First-principles data

Calculations on Cd2Pd3O8 [C2/m] with r²SCAN+U yield a magnetization M of 0.00 μ_B/atom.
Calculations on SbTeSe4 [P2/m] with r²SCAN+rVV10 yield a magnetization M of 0.00 μ_B/atom.
Calculations on Sn7SiO16 [No. 71] with r2SCAN yield a magnetization M of 0.00 μ_B/atom.
Calculations on CuPt2Zr [No. 123] with r2SCAN yield a magnetization M of 0.00 μ_B/atom.
Calculations on In3ScS6 [No. 146] with r²SCAN+rVV10 yield a magnetization M of 0.00 μ_B/atom.
With r²SCAN+rVV10, we obtain for tetragonal CoMg2H5 a magnetization M of 0.00 μ_B/atom.
Calculations on SrSb2 [No. 11] with r²SCAN+rVV10 yield a magnetization M of 0.00 μ_B/atom.
Calculations on BiScS3 [R3c] with r2SCAN yield a magnetization M of 0.00 μ_B/atom.
Calculations on SnSe [No. 160] with r²SCAN+rVV10 yield a magnetization M of 0.00 μ_B/atom.
With r2SCAN, we obtain for HgSrBr4 [No. 88] a magnetization M of 0.00 μ_B/atom.
Calculations on CaSr2TeO6 [No. 14] with r2SCAN yield a magnetization M of 0.00 μ_B/atom.
With HSE06, we obtain for Ga4Mg3O9 [No. 2] a magnetization M of 0.00 μ_B/atom.